compound & space group & case & method & remark & result \\
\hline
ZnPtBa & P6$_{3}$/mmc & neutral Pt monovacancy (VPt), 24-atom supercell & r2SCAN+SOC & - & average DOS within approximately ±0.4 eV of the Fermi level 0.456 states/eV per atom \\
AlCuPt$_{2}$ & P4/mmm & Si on the Al site (SiAl), 12.5% Si doping & HSE & doubtful: the k-mesh, or the interpolation on it, may be too coarse & average DOS within approximately ±0.4 eV of the Fermi level 0.174 states/eV per atom \\
CuPtZr$_{4}$ & P4/mmm & - & MS0 & - & average DOS within approximately ±0.4 eV of the Fermi level 0.693 states/eV per atom \\
In$_{3}$NiY$_{3}$Si$_{2}$ & P31m & neutral interstitial Y (Y$_{i}$), 27-atom supercell & GGA-PBEsol & - & average DOS within approximately ±0.4 eV of the Fermi level 0.540 states/eV per atom \\
RuLaNAs & P4/nmm & neutral La monovacancy (VLa), 32-atom supercell & HSE & - & average DOS within approximately ±0.4 eV of the Fermi level 0.287 states/eV per atom \\
Ni$_{3}$Ta & Pm$\bar{3}$n & neutral Ta monovacancy (VTa), 32-atom supercell & GGA-PBEsol & - & average DOS within approximately ±0.4 eV of the Fermi level 0.951 states/eV per atom \\
NiPt$_{2}$La & C2/m & - & SOGGA & - & average DOS within approximately ±0.4 eV of the Fermi level 0.776 states/eV per atom; spin polarization ratio near the Fermi energy -4.89 %; max. atomic spin moment m$_{s}$ 0.171 Bohr magnetons \\
Ir$_{2}$Ba$_{4}$O$_{9}$ & P$\bar{3}$m1 & Cl on the O site (ClO) (5-fold site), 1 out of 18 & HSE & - & average DOS within approximately ±0.4 eV of the Fermi level 0.069 states/eV per atom; spin polarization ratio near the Fermi energy -81.91 %; net spin magnetization integrated over the cell 7 Bohr magnetons; max. atomic spin moment m$_{s}$ 0.994 Bohr magnetons \\
AlCu$_{3}$La$_{2}$ & P6$_{3}$/mmc & neutral antisite Cu on the Al sublattice (CuAl), 36-atom supercell & r2SCAN+SOC & - & average DOS within approximately ±0.4 eV of the Fermi level 0.509 states/eV per atom \\
Zn$_{2}$Sr & P6/mmm & - & HSE12 & - & average DOS within approximately ±0.4 eV of the Fermi level 0.576 states/eV per atom \\
Nb5Si3 & Fmmm & - & TM & - & average DOS within approximately ±0.4 eV of the Fermi level 0.424 states/eV per atom \\
AlIn$_{4}$Mg$_{3}$Ba$_{2}$ & C222 & - & TM & - & average DOS within approximately ±0.4 eV of the Fermi level 0.453 states/eV per atom \\